DFT results

Within DFT-PBE, trigonal Ti₃Nb₃Al₂C₄ [P3̄m1] ((101̄0) plane strained biaxially by +1.5%) is found to have a computed band gap of 0.00 eV.